DFT results

formula, symmetry, case, theory, remark, result
α-cristobalite SiO2(101) with 4.9 single silanols per nm², -, "etch step (*O)HfF3 + HF(g) → *OH + HfF4(g) (HF breaking the last Hf-O back bond; once the site has reacted with 2 HF; Hf in place of the reacting Si atom; the site also has a dative bond to *OH), 1.63 nm² cell", HSE06-D3(BJ)//r2SCAN+rVV10, r2SCAN+rVV10 missed its lab check on barriers; the reference surface relaxed to a lower form, "activation barrier (from the adsorbed state) 0.67 eV; transition-state energy (relative to the separated reactants) -0.03 eV; reverse barrier (from the adsorbed products) 0.55 eV; overall barrier (largest rise from any state to a later one, desorption included) 1.67 eV"
cation-codoped polar orthorhombic ZrO2 containing Lu (6.25% of cation sites) and Ta (6.25% of cation sites), -, "zero stress, single Zr28Lu2Ta2O64 SQS, homogeneous polarization switching via Pbcm, O ions crossing the cation planes", r2SCAN+rVV10, -, volume per cation site (at the transition state) 33.06 Å³; calculated band gap (at the transition state) 4.2 eV
"HCl adsorbed on bare θ-TaN(0001), ending in Ta", -, "coverage 1.12 per nm², intact", r2SCAN+rVV10, "the surface is metastable, as it has a lower form; at best metastable, as a reacted form is lower in r2SCAN+rVV10", shortest bond from adsorbate Cl to surface Ta 2.65 Å; largest change in Cl-H bond length on adsorption 0.021 Å
monoclinic InGaZnO4, P2/m, "point defect V(Zn), Ga and Zn ordered in rows, charge -1, spin 1/2, about Cs symmetry, nucleus: In with 6 O at 2.14 to 2.21 Å, 3.98 Å from the atom with the most spin", PBEsol on HSE06 geometries, this charge is never the stable one; the isotropic part lacks core polarization, isotropic ¹¹⁵In hyperfine coupling a -14.7 MHz; axial ¹¹⁵In hyperfine coupling b (A∥ = a + 2b) -0.17 MHz
ferroelectric LiTaO3, R3c, point defect Al(i), r2SCAN with HSE06 band edges + a polaron self-interaction correction, a lower state may be missing; the host's gap is unsure; the guest may have taken a host atom's site, transition level above valence band (+3/+2) 4.89 eV; transition level below conduction band (+3/+2) 0.54 eV
Mo, Im-3m, "free-standing 1.37 nm thick (111) film, 15 atomic layers, 300 K, current along [10-1]", PBEsol + non-self-consistent spin-orbit coupling on rescaled r2SCAN geometries, not checked against measurements, ballistic conductance per width 8.81 G₀/nm; ballistic conductance per cross-sectional area 0.504 ×10¹⁵ S/m²; ratio to the bulk's ballistic conductance per area 0.412; ratio to the bulk's conductivity (at the same constant relaxation time) 0.134
Pt(111)/a-HfO2/Pt(111), -, Pt atom (bonded to 9 Pt at 2.72 to 2.85 Å; in the electrode's outer plane) in a stack, PBEsol ΔSCF on r2SCAN geometries, "atoms' shifts narrowly missed their lab check; one small model of the interface; the stack has a lower, rebuilt form", core-level Pt 4f binding-energy shift (relative to the mean line inside the electrode) -0.23 eV; initial-state part of the Pt 4f shift (relative to the mean line inside the electrode) -0.32 eV; final-state (screening) part of the Pt 4f shift (relative to the mean line inside the electrode) 0.09 eV
MoSi2, I4/mmm, "antisite disorder, long-range order parameter 0.90, where 1 is ordered and 0 random", PBEsol, -, density 6.25 g/cm³; volume change from the perfect crystal with as many sites (uncertain by 0.5 points or more) 1.5 %
H2 adsorbed on β-Si3N4(0001) with 6.0 F and 6.0 NH per nm², -, "coverage 0.67 per nm², intact", RPBE-D3//r2SCAN+rVV10, not checked against measurements, adsorption energy (negative if bound) -0.10 eV
gaseous AlCl2(OSiMe3)⁻, -, "doublet, anion of: dichloro(trimethylsiloxo)aluminium", ωB97X-D3(BJ), -, zero-point energy 3.231 eV
clean Si-Co-Si trilayer-terminated CoSi2(111), -, "surface Co atom (bonded to 7 Si, and to C of the adsorbate; 0.3 Å below the adsorbate-free surface's top heavy atom) beside intact adsorbed W(CO)6, θ = 0.91 nm⁻²", r2SCAN on r2SCAN+rVV10 geometries, "partly dissociated, with a bond stretched by over 18%; at best metastable, as a reacted form is lower", "Bader charge of Co (ground state) -0.69 e; Bader charge of Co (with the core hole, counting its charge) -0.50 e"
SiO2/Si0.75Ge0.25(001) strained to Si, -, "Si dangling bond (backed by two Si and one Ge, a model of the Pb1 centre) near the interface, 1.0 Å into the Si0.75Ge0.25 from interface 1, total charge -1, reaction: Si-H + H in a bond of the channel → bare Si + H2", HISS + transition-state theory with a kT/h prefactor, one path at one site in one model; the bonds that change differ from those named; the products have a lower arrangement; the same calculation in HSE06 missed its lab check, log10 of the zero-point-corrected reverse rate per second (at 125 °C) -2.0; log10 of the zero-point-corrected reverse rate per second (at 400 °C) 4.3
Si-terminated fluorite NiSi2(111) under a thin melt-quenched Ru layer, -, "layer of 30 atoms per nm², mean of 2 samples, cut with its top layer 0.78 Å above the next (Ni) layer, 151 Å² surface cell", r2SCAN + Boltzmann transport, "this method missed its lab check on pure metals; a learned potential made the layer; so thin a layer can crystallize, which makes the result depend on the cell", "diffuseness 1 - p of electron scattering (share of drift momentum lost, 0 if specular) 0.727; added resistivity times thickness per surface of a thick film 22.04 μΩ cm nm"
reaction N2H4* → 2 NH2* on Ru(0001) precovered with 1.3 (EtCp) per nm², -, A = 1.59 nm², optB88-vdW//rev-vdW-DF2, the same calculation in rev-vdW-DF2 missed its lab check on clean surfaces' barriers, activation barrier from the adsorbed reactant 0.27 eV; reverse activation barrier from the separately adsorbed products 2.00 eV
"hydroxylated monoclinic ZrO2(-111), with 4.5 bridging OH per nm²", -, "reaction O-H* + HfCp2Cl2 → O-Hf(C5H5)Cl2* + CpH (HfCp2Cl2 = dichlorobis(cyclopentadienyl)hafnium), 1.33 nm² cell, gas at 10 Pa", transition-state theory on HSE06-D3(BJ)//r2SCAN+rVV10, r2SCAN+rVV10 missed its lab check on sticking probabilities; a higher saddle may lie on the way; a lower path may exist; includes a rearrangement of the surface; other bonds change too; with estimated vibrations, "log10 of the net rate per site in s⁻¹, ignoring competing reactions (150 °C) -0.8; log10 of the net rate per site in s⁻¹, ignoring competing reactions (250 °C) 1.7; log10 of the net rate per site in s⁻¹, ignoring competing reactions (350 °C) 3.3; log10 of the net rate per site in s⁻¹, ignoring competing reactions (450 °C) 3.4"
intermediate of the gas-phase reaction Al(CH3CH(CH3)O)(CH3)2 + Si(NH2)(OSiH3)3 → Al(CH3)2(NH2) + Si(OSiH3)3(OCH(CH3)2), -, "singlet, with both the old and the new bonds; second reactant: a molecular model of an amino group on oxide; surface modeled: silicon oxynitride", ωB97M-V//ωB97X-D3(BJ), not checked against measurements, enthalpy at 298 K relative to the separated reactants -111.8 kJ/mol